Calculated properties

1. CsKPt (space group Pnma): GGA-PBE crystallographic density D_x 5.41 g/cm3, E_hull (compound itself excluded from the hull) 67 meV atom⁻¹, cohesive energy 2.40 eV/atom
2. ScReC2 (space group P63/mmc): r²SCAN crystallographic density D_x 9.90 g/cm3, E_hull (compound itself excluded from the hull) 1 meV atom⁻¹, cohesive energy 7.15 eV/atom, density of states at the Fermi level 0.05 per eV per atom
3. caesium gadolinium sulfate (space group R32): r²SCAN ΔH_f -2.22 eV/atom
4. AsI3Zn3 (space group Pm): r²SCAN ΔH_f -0.55 eV/atom